r2SCAN predicts that GaVO4 [No. 30] has a formation energy from the elements of -2.29 eV/atom.
PET-OMAD-S (machine-learned potential) gives MoReS4 [No. 8] (remark: doubtful: it includes the strain energy of another functional's geometry) a formation energy from the elements of -0.70 eV/atom.